Y5Si3 (P63/mcm, No. 193), W_Si, on 1 of 12 sublattice sites; HSE06; substitutional energy: 4.5 eV
ZnGaAlS4 (I-4), substitutional B on the Zn site, 1/5 substitution; r2SCAN; substitutional energy: 4.1 eV